First-principles data

Formula  Symmetry  Method  Volume [Å³ per atom]
N3Sc2Y  P-3m1, No. 164  PET-OMat-S (machine-learned potential)  12.6